Simulation summary

| Formula | Symmetry | Case | Theory | Remark | WF [eV] | measured |
|---|---|---|---|---|---|---|
| HfZrTaSe6 | - | neutral missing Se atom (VSe) (next to 2 Ta and 1 Zr) in a sheet, 27-atom cell | DFT (PBE) | - | 4.9 | - |
| ZrMo3Se3Te5 | Pm | two-dimensional crystal, 1 layer | PBE+D3(BJ) | doubtful | 5.2 | - |
| L12 Pd3Fe | - | (111) surface plane, 9.0 Å film | DFT (PBE) | - | 5.0 | - |
| Re | P63/mmc | (10-10) surface plane, 9.6 Å film | DFT (PBE) | - | 4.9 | Re (hcp, P63/mmc): work function = 5 eV (photoelectric) |